At the r2SCAN level, Bi2YS4Cl (C2/m) shows a polycrystalline shear wave velocity of 1.998 km/s and a Debye temperature (elastic) of 226.6 K.
At the PET-OMAD-S (machine-learned potential) level, SnGeSe2 (Fd-3m) shows an energy per atom referenced to the R-3m atomic arrangement of 0.403 meV atom⁻¹.
According to SevenNet-l3i5 (machine-learned potential), PbBiSe2F (P4/nmm) has a volume per atom of 25.9 Å^3/atom.
At the PBEsol level, KNaTa2O6 (Amm2) shows a Voigt–Reuss–Hill shear modulus of 118.8 GPa, a Young's modulus (Voigt–Reuss–Hill average) of 298.6 GPa, an isotropic Poisson ratio (VRH) of 0.257, a polycrystalline P-wave velocity of 7.251 km/s and a polycrystalline shear wave velocity of 4.148 km/s.
At the PET-OMat-S (machine-learned potential) level, Cu2Mn2TeO6 (C2/m) (remark: not the ground state; without LO-TO splitting) shows a highest Γ-point phonon frequency of 622 1/cm.
At the r2SCAN level, L12-ordered CoPt3 (spins up-up-down-down) shows a theoretical band-gap energy of 0.00 eV.
At the AM05 level, FePt3Ni2 (Cmmm) (remark: doubtful: it includes the strain energy of another functional's geometry) shows a ΔHf of -0.16 eV atom⁻¹.
According to HSE06, Fe6BSi2 (P-62m) (+3% biaxial strain in the (0001) plane) has a volume per atom of 11.4 Å^3/atom.